α-cristobalite SiO2(101) with 4.9 single silanols per nm², reaction O-H* + Ni(dmamp)2 → O-Ni(dmamp)* + Hdmamp (first ligand exchange; dmamp = 1-dimethylamino-2-methyl-2-propoxo), 1.63 nm² cell | r2SCAN+rVV10 (remark: this method missed its lab check on barriers; a higher saddle may lie on the way; a lower path may exist; a spin crossing wasn't calculated) | activation barrier (from the adsorbed state) 0.49 eV | transition-state energy (relative to the separated reactants) -1.34 eV | reverse barrier (from the adsorbed products) 0.12 eV | overall barrier (largest rise from any state to a later one, desorption included) 1.55 eV